Calculated properties

GeAsS (space group Pnna) by r2SCAN+rVV10 -> hole mass (along b) 1.0 m_e, hole mass (along c) 1.2 m_e, hole mass (along a) 1.6 m_e